DFT results

inverse spinel Ga2MgO4 (Imma) by r2SCAN+rVV10 → net magnetic moment μ 0.00 μB/atom
Sb2Si2Te5 (P-3m1) by r2SCAN+D4 → net magnetic moment μ 0.00 μB/atom
PuNi3-type ThFe3 (R-3m) by r2SCAN → net magnetic moment μ 1.63 μB/atom [experimental value: saturation moment per atom = 1.03 μB (PuNi3 type, 0 K)]
Zn4TeSe3 (I-42m) by r2SCAN → net magnetic moment μ 0.00 μB/atom